## MoAl (space group Fd-3m), (110) surface, 6.5 Å film
DFT (r2SCAN) results
γ_surf: 2.25 J/m^2

## Al5PAsSb3 (space group Imm2), (010) facet, 6.3 Å film
SOGGA results
remark: doubtful: it includes the strain energy of another functional's geometry
γ_surf: 0.75 J/m^2

## Bi3Ba (space group Pm-3m), (311) facet, 4.6 Å film
r2SCAN+SOC results
remark: doubtful: it includes the strain energy of another functional's geometry
γ_surf: 0.37 J/m^2

## AlNiHf (space group P-62m), (10-10) facet, 5.9 Å film
DFT-PBEsol results
γ_surf: 2.46 J/m^2

## ZrSnO4 (space group I-4m2), (100) surface, 5.9 Å film
hybrid DFT (HSE06) results
γ_surf: 0.97 J/m^2

## Pt3V2 (space group I4/mmm), (110) facet, 5.7 Å film
MEAM (force field) results
γ_surf: 2.64 J/m^2

## CaBa5 (space group Amm2), (010) facet, 4.3 Å film
DFT (LDA) results
remark: doubtful: the cells may differ in a second way, such as a distortion that only some of them made, so their differences needn't come from the stated change
γ_surf: 0.71 J/m^2

## CuNiPd (space group I4mm), (110) facet, 7.5 Å film
MACE-MPA-0 (machine-learned potential) results
γ_surf: 1.60 J/m^2

## Mo3Nb2Ti (space group Amm2), (010) facet, 6.8 Å film
DFT (r2SCAN) results
γ_surf: 2.62 J/m^2

## Cr2V (space group I4/mmm), (001) facet, 4.3 Å film
DFT (LDA) results
remark: doubtful: it includes the strain energy of another functional's geometry
γ_surf: 4.27 J/m^2

## NiSrSi2 (space group R3m), (11-20) facet, 3.9 Å film
HSE03 results
remark: doubtful: it includes the strain energy of another functional's geometry
γ_surf: 0.96 J/m^2

## Heusler HfNi2Al (space group Fm-3m), (110) surface, 8.5 Å film
CHGNet 0.3.0 (machine-learned potential) results
γ_surf: 1.09 J/m^2

## CuAu5 (space group Amm2), (010) facet, 5.7 Å film
hybrid DFT (HSE06) results
remark: doubtful: it includes the strain energy of another functional's geometry
γ_surf: 0.91 J/m^2

## Al3CoRhIr (space group P4mm), (110) facet, 6.2 Å film
PET-OMat-S (machine-learned potential) results
γ_surf: 1.91 J/m^2

## SnS (space group P212121), (001) facet, 19.4 Å film
SevenNet-0 (machine-learned potential) results
γ_surf: 0.12 J/m^2

## BaZn2AlGe (space group I4mm), (100) surface, 6.7 Å film
DFT (r2SCAN) results
γ_surf: 0.86 J/m^2

## Zn2Ge3O8 (space group C2/m), (100) surface, 14.4 Å film
MACE-MPA-0 (machine-learned potential) results
γ_surf: 0.61 J/m^2

## Ti2Ga5 (space group P4/mbm), (100) surface, 13.6 Å film
DFT-PBEsol results
γ_surf: 1.74 J/m^2

## Sn2RuY (space group Cmcm), (001) facet, 7.4 Å film
MS0 results
remark: doubtful: it includes the strain energy of another functional's geometry
γ_surf: 1.32 J/m^2

## Ba4N2HBr (space group R-3m), (11-20) facet, 10.0 Å film
DFT (LDA) results
remark: doubtful: it includes the strain energy of another functional's geometry
γ_surf: 0.79 J/m^2

## GdCuOSe (space group P4/nmm), (100) surface, 5.8 Å film
DFT-PBEsol results
γ_surf: 0.97 J/m^2

## AgYCa2 (space group P4mm), (110) facet, 7.7 Å film
optB88-vdW results
remark: doubtful: it includes the strain energy of another functional's geometry
γ_surf: 0.69 J/m^2

## SnCd2Pb2Se5 (space group R-3m), (010) facet, 8.4 Å film
mBEEF results
remark: doubtful: it includes the strain energy of another functional's geometry
γ_surf: 0.12 J/m^2

## Mg2BaO3 (space group Immm), (100) facet, 7.1 Å film
DFT (LDA) results
remark: doubtful: it includes the strain energy of another functional's geometry
γ_surf: 1.40 J/m^2

## Cu2PtRh (space group R3m), (11-20) facet, 4.0 Å film
hybrid DFT (HSE06) results
remark: doubtful: it includes the strain energy of another functional's geometry
γ_surf: 1.90 J/m^2

## LiSbS (space group P21/m), (010) facet, 10.9 Å film
hybrid DFT (HSE06) results
remark: doubtful: the cells may differ in a second way, such as a distortion that only some of them made, so their differences needn't come from the stated change
γ_surf: 0.48 J/m^2

## Mo2AsS2 (space group P21/m), (010) surface, 4.7 Å film
r2SCAN+rVV10 results
γ_surf: 1.34 J/m^2

## Cr3W2V (space group P4/mmm), (110) facet, 4.2 Å film
DFT (r2SCAN) results
γ_surf: 3.39 J/m^2

## NiMnSe2 (space group P-3m1), (10-10) facet, 6.3 Å film
r2SCAN+rVV10 results
remark: doubtful: it includes the strain energy of another functional's geometry
γ_surf: 0.63 J/m^2

## Tl2GeF6 (space group P-3m1), (11-20) surface, 11.6 Å film
DFT-PBEsol results
γ_surf: 0.19 J/m^2

## RuNaRb2F6 (space group Fm-3m), (110) facet, 6.0 Å film
DFT-PBEsol results
γ_surf: 0.41 J/m^2

## SrCsCl3 (space group P4/mbm), (100) facet, 11.6 Å film
PBEsol+D4+SOC results
γ_surf: 0.29 J/m^2